## SnZrS2 (R-3m), at 0.5 GPa
DFT (PBEsol) results
volume per atom: 21.3 Å³ per atom

## La5YO9 (Cm), -2.4% biaxial strain in the (010) plane
DFT (PBEsol) results
volume per atom: 15.1 Å³ per atom